Calculated properties

compound; symmetry; method; result
orthorhombic ThGa₂Br₆; Pnnm; r2SCAN+rVV10 shifted to the HSE06 gap; "long-wavelength limit of the optical refractive index n_∞ 2.03; ε_∞ 4.11; refractive index n (λ = 589 nm) 2.11; optical anisotropy Δn in the long-wavelength limit 0.101; birefringence at 589 nm 0.116; Abbe number 17"
orthorhombic ordered Hf₀.₂₅Zr₀.₇₅; Imm2; DFT (r2SCAN); "intraband plasma frequency 3.96 eV; RMS Fermi velocity 4.48 ×10⁵ m/s; resistivity–mean free path product (ρλ) 15.0 ×10⁻¹⁶ Ω m²; minimum plasma energy ħω_p 3.93 eV; maximum plasma frequency 4.00 eV; best-axis ρλ 13.2 ×10⁻¹⁶ Ω m²"
orthorhombic NbO₂F; Ima2; DFT (r2SCAN); electron band mass 0.79 m_0
β-TiNaP₂O₇; -; r2SCAN+U shifted to the HSE06 gap; "long-wavelength limit of the optical refractive index n_∞ 1.64; ε_∞ 2.69; refractive index n (λ = 589 nm) 1.66; optical anisotropy Δn in the long-wavelength limit 0.046; birefringence at 589 nm 0.052; Abbe number 48"
rhombohedral ULa₂NaSe₆; R3; r2SCAN+rVV10; ΔH_f -1.79 eV/atom
tetragonal ZnPt₂Fe; I4/mmm; DFT (r2SCAN); "worst-axis ρ_0λ 19.9 ×10⁻¹⁶ Ω m²; current spin polarisation P 83 %"
hexagonal Zr₂Sb; P-62m; DFT (r2SCAN); "Zr 4d orbital occupancy per atom 3.2; mean energy of the filled zirconium 4d states measured from the Fermi level -2.09 eV; Sb 5s orbital occupancy per atom 1.4; mean energy of the filled antimony 5s states measured from the Fermi level -10.65 eV; Sb 5p orbital occupancy per atom 3.6; mean energy of the filled antimony 5p states measured from the Fermi level -4.07 eV"
Rb3KBr4; Cmmm; r2SCAN+rVV10; V/N 38.9 Å^3/atom